Calculated properties

reactant complex of the gas-phase ligand exchange Ru(CH3)Cp(CO)2 + AlH3 → RuH(CH3)(CO)2 + AlH2Cp, in the singlet electronic state by ωB97M-V//ωB97X-D3(BJ) (remark: not checked against measurements) -> relative enthalpy ΔH at 298 K (isolated reactants taken as zero) -49.7 kJ mol⁻¹
non-crystalline Si3N4 with 4.3 surface NH2 and 4.3 surface NH per square nanometer, methoxo(methyl)bis(methylcyclopentadienyl)hafnium adsorbed on a full inhibitor layer of acetic acid (bound by AcOH + NH2* → C2H3O2* + NH3; 4.3 per nm²), surface cell area 1.16 nm² by rev-vdW-DF2//r2SCAN+rVV10 (remark: not checked against measurements; one patch of a glass that a learned potential made; the slab has a lower form) -> molecular adsorption energy (negative if bound) -0.74 eV
the aqueous cleavage of the Si-O bond of Si(OH)3-OGa(OH)2(H2O) (a cluster model of a silicate of Ga) by HF2⁻, 3 further explicit waters, etchant at 1 mol/L, associative path by PBE0-D3(BJ)/SMD//B3LYP-D4 (remark: this method missed its lab check; the change with temperature is unreliable; the metal has fewer neighbors than in many solids, so may react far more easily than its film; the metal may hold too few waters; forms with a further bridge, which can be much lower, were left out) -> log10(k_Eyring/s⁻¹) per bond at 80 °C with 1 mol/L etchant 5.7
Ir(111)-(2×2) with 0.25 ML of O in fcc sites, C atom (bonded to H and 2 C, and to Ir of the surface) of intact adsorbed acetylacetone (enol), θ = 0.98 nm⁻² by r2SCAN ΔSCF on r2SCAN+rVV10 geometries (remark: not checked against measurements; a bond of the surface opens) -> core-level C 1s binding-energy shift (relative to C bonded to H and 2 C in gaseous Hacac, after adding the adsorbate-free surface's work function) -1.10 eV, initial-state part of the C 1s shift (relative to C bonded to H and 2 C in gaseous Hacac, after adding the adsorbate-free surface's work function) 1.66 eV, final-state (screening) part of the C 1s shift (relative to C bonded to H and 2 C in gaseous Hacac, after adding the adsorbate-free surface's work function) -2.76 eV
dissociative ionization channel Ru(allyl)(g) + e⁻ → Ru⁺(g) + allyl(g) + 2 e⁻ by PBE0-D3(BJ)//ωB97X-D3(BJ) (remark: not checked against measurements; an atom's spin-orbit lowering may be too small) -> 0 K thermochemical limit for the reaction 9.91 eV
amorphous phase of In-Ga-Zn-O with 4:2:3 cation stoichiometry, In atom (bonded to 6 O; 3.80 Å from the defect) at interstitial H (charge -1; as H on metal; nearest metals Zn at 1.7 Å, Zn at 1.8 Å, In at 2.4 Å, In at 3.2 Å and Ga at 3.2 Å) by LAK on r2SCAN geometries (remark: such values missed their lab check, which had only other elements; a learned potential made the glass; usually not the lowest form at this charge; includes a lasting rearrangement of the glass) -> nuclear quadrupole interaction constant C_Q(¹¹⁵In) 127 MHz
rutile-type TiO2 with 2 Al and 1 Mo substituted on the Ti sublattice per 8-formula-unit cell, T = 0 K, single domain, strain fixed at the zero-stress geometry, most favorable configuration found, SG Imm2, ideal rutile cell axes, a ≤ b by LDA (remark: the same calculation in r2SCAN+rVV10 missed its lab check; the cell is polar, so this may be a frozen ferroelectric's response; undoped rutile TiO2 comes out much too soft) -> secant permittivity along c between ±1 MV/cm 50.7, induced polarisation along the c axis at 1 MV/cm 4.40 μC/cm2, ESD at 1 MV/cm along c 2.19 J/cm³
Pt(MeCp)Me3 adsorbed on bare C54-TiSi2(001), molecular adsorbate, areal density 0.64 nm⁻² by r2SCAN+rVV10 (remark: partly dissociated, with a bond stretched by over 18%; the thin slab distorts; the surface is metastable, as it has a lower form; at best metastable, as a reacted form is lower in r2SCAN+rVV10) -> Bader charge on the adsorbate (net, positive for electron loss) -1.40 e, change in work function on adsorption (ΔΦ) -0.17 eV
GeSi3 [P-4m2], Mn on Ge's site, an ordered alloy by DD-RSH-CAM (remark: this method missed its lab check on levels) -> E_ZPL (hole capture, initial charge -1) 0.48 eV, relaxation energy E_rel (hole capture, initial charge -1) 0.09 eV, average phonon energy ⟨ħω⟩ for hole trapping at a defect of charge -1 32 meV, lower limit on the Huang–Rhys factor for hole capture by a center of charge -1 3.0, classical nonradiative hole-trapping barrier (defect charge -1 before capture) 0.39 eV, emission peak energy for radiative hole capture in charge state -1 0.39 eV
vacancy on an outer site of N in free-standing monolayer MoSi2N4 by rev-vdW-DF2 (remark: not checked against measurements) -> formation energy for charge state q = 0, with N2 gas as the source 5.24 eV
subsurface F migration toward the (111) surface of Al, initial state: most stable subsurface site down to 2.15 Å, final state: most stable surface site, 2.0 F atoms nm⁻² by r2SCAN+rVV10 + harmonic transition-state theory on rescaled rev-vdW-DF2 geometries and vibrations (remark: not checked against measurements) -> decimal logarithm of the rate constant k in reciprocal seconds at 200 °C 8.6, decimal logarithm of the rate constant k in reciprocal seconds at 300 °C 9.3, decimal logarithm of the rate constant k in reciprocal seconds at 400 °C 9.8
the aqueous cleavage of the Si-N bond of Si(OH)3-NHSiH3 (a cluster model of silicon nitride) by NH3, 3 further explicit waters, etchant at 1 mol/L, associative path by ωB97M-V/SMD//B3LYP-D4 (remark: this method missed its lab check; the change with temperature is unreliable; ωB97M-V's Si-N barriers are far below those from measured etch rates) -> activation free energy at 80 °C (largest rise from the reactants or any earlier minimum) 92.3 kJ mol⁻¹, log10(k_Eyring/s⁻¹) per bond at 80 °C with 1 mol/L etchant -0.8